Calculated properties

1. Sc2Pt2Pd2ZnCd (P-4m2, No. 115), superlattice with 2/2 periodicity: vdW-DF-cx near-Fermi-level density of states (DOS, window half-width ≈ 0.4 eV) 0.449 states/eV per atom
2. Sc4IrNi2Zn (R-3m, No. 166): MACE-MPA-0 (machine-learned potential) formation energy -0.6 eV/atom